Simulation summary

Calculations on WPtCu intermetallic (P4/nmm) (+1% isotropic strain within the (110) plane) with r²SCAN yield a lattice constant a of 2.749 Å, a lattice constant c of 11.35 Å, a density of 17.14 g/cm³, a mean distance to the nearest neighbour of 2.628 Å, a shortest distance from W to its first shell of neighbours of 2.720 Å and a longest distance from W to its first shell of neighbours of 2.941 Å. Calculations on TlInSeCl6 (I-4) (-0.8% [001] uniaxial strain) with GGA-PBEsol yield a mean electronic relative permittivity of 5.151 and a long-wavelength refractive index (mean over directions) of 2.269.